Simulation summary

HSE06 on HSE06+D3(BJ) geometries run on h-BN on monolayer WSe2, B atom (bonded to 3 N at 1.44 Å; 1.8 Å into the h-BN from the interface) in a stack (remark: one small model of the interface) finished: boron partial atomic charge (IAO scheme, ground state) = 0.45 e